First-principles data

We ran rev-vdW-DF2//r²SCAN+rVV10 on tetrakis(dimethylamido)hafnium adsorbed on a full inhibitor layer of trimethoxy(phenyl)silane (bound by SiPh(OMe)3 + H* → SiC8H11O2* + CH4O; 2.5 per nm²), less one molecule per cell, on amorphous HfO$_{2}$ with 6.7 OH/nm² (1.19 nm² surface unit cell) (remark: not checked against measurements; one patch of a glass that a learned potential made; the reference layer relaxed to a lower form) and found that its molecular ΔE$_{ads}$ (negative for binding) is -0.82 eV.
We ran PBE0-D3(BJ)/SMD//B3LYP-D4 on the aqueous oxidation of the Si-H bond of SiH(SiH3)2-H (a cluster model of silicon) by H2O2 with NH3 (3 additional explicit water molecules, 1 M preassociated etchant, stepwise oxidation) (remark: this method missed its lab check) and found that its ΔG of the reactant complex vs. separated reactants (25 °C) is 25.8 kJ mol⁻¹, its Gibbs energy of activation Δ‡G for TS1 measured from the isolated reactants (formation of the Si-O bond, 25 °C) is 60.9 kJ mol⁻¹, its ΔG of the adduct intermediate with respect to the separate reactants at 25 °C is 57.4 kJ mol⁻¹, its ΔG(isolated reactants → TS2) at 25 °C (H-O forms while Si-H and O-O break in TS2) is 96.0 kJ mol⁻¹ and its relative free energy of the product complex (PC) at 25 °C, with the sum of the isolated reactants set to zero is -381.6 kJ mol⁻¹.